Simulation summary

- the reaction Ir(acac)3* → Ir(CH3C(O)CC(CH3)O)(acac)2* + H* on Ir(211) precovered with 5.5 H per nm², 1.82 nm² cell, acac: acetylacetonate: RPBE//rev-vdW-DF2 (remark: the reactant is unbound in this method, so this means little) forward activation barrier from the adsorbed reactant 1.00 eV
- reaction Rh(CH2CHCHCH2)(Cp)* → Rh(cyclo[CCHCHCHCH])(CH2CHCHCH2)* + H* on Rh(211) precovered with 11.2 H per nm², simulation cell of 1.78 nm² in the surface plane: r2SCAN+rVV10//rev-vdW-DF2 (remark: the same calculation in rev-vdW-DF2 missed its lab check on clean surfaces' barriers; the slab's lower magnetic state isn't used) forward activation barrier from the adsorbed reactant 0.53 eV, transition-state energy relative to the gas-phase reactant -2.93 eV